DFT results

r²SCAN gives an O atom (bonded to 3 Ga; 2.96 Å from the defect) at interstitial H (charge -1; as H on metal; nearest metals Ga at 1.5 Å, Ga at 2.5 Å, Ga at 2.8 Å, Ga at 3.2 Å and Ga at 3.4 Å) in amorphous Ga<sub>2</sub>O<sub>3</sub> (remark: such values missed their lab check; a learned potential made the glass; usually not the lowest form at this charge) a nuclear quadrupole coupling constant C_Q of ¹⁷O of 6.40 MHz and an asymmetry parameter of the nuclear quadrupole interaction of 0.30. HSE06 on r²SCAN geometries predicts that an O atom (bonded to 3 In and 1 Zn; 3.34 Å from the defect) at interstitial H (charge +1; as a hydroxyl; nearest metals In at 2.6 Å, In at 2.8 Å, In at 2.9 Å, In at 2.9 Å and In at 3.1 Å) in amorphous In-Zn-O with In:Zn = 5:1 (remark: such values missed their lab check; a learned potential made the glass; the sign means little, as η is near 1) has a nuclear quadrupole coupling constant C_Q of ¹⁷O of 1.08 MHz. r²SCAN gives an O atom (neighbours Ga at 1.84 Å (which has 4 O), Ga at 1.87 Å (4 O), In at 2.17 Å (5 O); 2.86 Å from the defect) at an O vacancy (charge +2; the missing O was bonded to 2 Ga and 1 Zn; nearest metals Zn at 2.2 Å, In at 2.5 Å, Ga at 2.7 Å, Ga at 3.0 Å and Zn at 3.2 Å) in amorphous In-Ga-Zn oxide (In:Ga:Zn = 2:3:1) (remark: such values missed their lab check; a learned potential made the glass) a nuclear quadrupole coupling constant C_Q of ¹⁷O of 5.27 MHz and an asymmetry parameter of the nuclear quadrupole interaction of 0.41. r²SCAN with semicore states gives an O atom (bonded to 1 In and 2 Zn at 1.89 to 2.05 Å) in amorphous In-Ga-Zn-O (In:Ga:Zn = 2:1:2) (no defects, quench #5) (remark: such values missed their lab check; a learned potential made the glass) a nuclear quadrupole coupling constant C_Q of ¹⁷O of 5.90 MHz. LAK on r²SCAN geometries gives an O atom (neighbours Ga at 1.91 Å (which has 4 O), Zn at 1.96 Å (4 O), Zn at 2.04 Å (4 O), Zn at 2.07 Å (4 O); 2.21 Å from the defect) at an O vacancy (charge +2; the missing O was bonded to 2 Ga and 2 Zn; nearest metals Ga at 2.1 Å, Zn at 2.2 Å, Zn at 2.4 Å, Ga at 2.4 Å and Zn at 3.2 Å) in amorphous In-Ga-Zn oxide (In:Ga:Zn = 2:1:3) (remark: such values missed their lab check; a learned potential made the glass; the sign means little, as η is near 1) a nuclear quadrupole coupling constant C_Q of ¹⁷O of 2.38 MHz and an asymmetry parameter of the nuclear quadrupole interaction of 0.91. r²SCAN with semicore states gives an O atom (bonded to 1 In and 1 Ga at 1.79 to 2.06 Å) in amorphous In-Ga-O with In:Ga = 1:5 (no defects, quench #4) (remark: such values missed their lab check; a learned potential made the glass) a nuclear quadrupole coupling constant C_Q of ¹⁷O of 5.55 MHz. HSE06 on r²SCAN geometries gives an O atom (bonded to 1 In and 3 Zn; 3.26 Å from the defect) at an O vacancy holding two H (charge +2; as one H on metal and a hydroxyl; the missing O was bonded to 4 Zn; nearest metals Zn at 1.9 Å, Zn at 2.0 Å, Zn at 2.2 Å, Zn at 2.4 Å and Zn at 2.7 Å) in amorphous In-Zn-O with In:Zn = 1:5 (remark: such values missed their lab check; a learned potential made the glass) a nuclear quadrupole coupling constant C_Q of ¹⁷O of 2.36 MHz. HSE06 on r²SCAN geometries gives an O atom (bonded to 2 In and 2 Zn; 2.74 Å from the defect) at an O vacancy holding one H (charge -1; as H on metal; the missing O was bonded to 3 In and 1 Zn; nearest metals Zn at 2.1 Å, In at 2.3 Å, In at 2.5 Å, In at 2.5 Å and In at 2.8 Å) in amorphous InGaZnO4 of low density (5.53 g/cm³) (remark: such values missed their lab check; a learned potential made the glass; it may ionize in a larger cell; metals trap two of the electrons, and in HSE06 such forms are almost never as stable as charge +1; the sign means little, as η is near 1) a nuclear quadrupole coupling constant C_Q of ¹⁷O of 1.23 MHz. LAK on r²SCAN geometries gives an O atom (bonded to 2 In and 2 Zn; 3.56 Å from the defect) (the lower in coupling of 2 such) at an O vacancy (charge +2; the missing O was bonded to 1 In and 2 Zn; nearest metals Zn at 2.0 Å, Zn at 2.1 Å, In at 2.2 Å, Zn at 3.4 Å and Zn at 3.6 Å) in amorphous In-Zn oxide (In:Zn = 1:1) (remark: such values missed their lab check; a learned potential made the glass; the sign means little, as η is near 1) a nuclear quadrupole coupling constant C_Q of ¹⁷O of -1.34 MHz. LAK on r²SCAN geometries gives an O atom (bonded to 2 In and 1 Ga; 3.64 Å from the defect) at an O vacancy (charge +2; the missing O was bonded to 3 In and 1 Zn; nearest metals In at 2.2 Å, In at 2.4 Å, In at 2.4 Å, Zn at 2.9 Å and Ga at 3.5 Å) in amorphous In-Ga-Zn-O (In:Ga:Zn = 2:1:1) (remark: such values missed their lab check; a learned potential made the glass; includes a lasting rearrangement of the glass) a nuclear quadrupole coupling constant C_Q of ¹⁷O of 3.38 MHz. HSE06 on r²SCAN geometries predicts that an O atom (bonded to 2 Ga and 1 Zn; 3.10 Å from the defect) at an O vacancy holding two H (charge +2; as one H on metal and a hydroxyl; the missing O was bonded to 2 Ga and 2 Zn; nearest metals Ga at 1.9 Å, Zn at 1.9 Å, Ga at 2.4 Å, Zn at 2.5 Å and Zn at 3.3 Å) in amorphous Ga-Zn oxide (Ga:Zn = 2:1) (remark: such values missed their lab check; a learned potential made the glass) has a nuclear quadrupole coupling constant C_Q of ¹⁷O of 5.48 MHz. HSE06 on r²SCAN geometries predicts that an O atom (bonded to 4 Zn; 3.33 Å from the defect) at an O vacancy with one H 3.9 Å away (charge -1; as H on metal; the missing O was bonded to 1 In and 3 Zn; the metals nearest to the vacant site are Zn at 1.5 Å, Zn at 1.7 Å, Zn at 1.8 Å, Zn at 2.6 Å and Zn at 2.9 Å) in amorphous In-Zn oxide (In:Zn = 1:3) (remark: such values missed their lab check; a learned potential made the glass; metals trap two of the electrons, and in HSE06 such forms are almost never as stable as charge +1) has a nuclear quadrupole coupling constant C_Q of ¹⁷O of -1.83 MHz.